{"compound": "a-SiO2 with an OH site density of 4.1 sites/nm²", "system": "reaction OH* + PhSH → SPh* + H2O (PhSH = benzenethiol), 1.45 nm² supercell", "method": "r²SCAN+rVV10", "remark": "one patch of a glass that a learned potential made; the slab has a lower form", "Bader partial charge on the reacting Si atom in the transition-state structure [e]": 3.25, "Bader partial charge on the reacting O atom in the transition-state structure [e]": -1.39, "Bader partial charge on the reacting S atom in the transition-state structure [e]": -0.49, "Bader partial charge on the reacting H atom in the transition-state structure [e]": 0.60}